Simulation summary

Q: What does AM05 give for L10 VRh (under 6 GPa)?
A: The calculated band gap Eg is 0.00 eV.

Q: What does r2SCAN give for EuI2 (europium iodide) (space group Pnma, No. 62)?
A: The calculated band gap Eg is 1.41 eV.